DFT results

DFT-r2SCAN gives a Sc-on-Ca substitution in CaMgNiGe2 in I-4m2 (site fraction 1/5) a mean density of states in a window of roughly ±0.4 eV centred on EF of 0.371 states/eV per atom.
DFT-r2SCAN predicts that Mn2Fe4Pt3Ni3 in P4mm has a mean density of states in a window of roughly ±0.4 eV centred on EF of 0.661 states/eV per atom, a spin polarization ratio near the Fermi energy of -56.41 %, a shear modulus (VRH average) of 75.57 GPa, a Young's modulus (Voigt–Reuss–Hill average) of 198.8 GPa, an elastic constant C11 of 289.4 GPa and an elastic constant C12 of 80.11 GPa.